Computed values

When HfO2 [P42/nmc] is calculated with PET-OMat-S+D3(BJ) (machine-learned potential), the structural energy difference relative to the P21/c form is 44.64 meV atom⁻¹.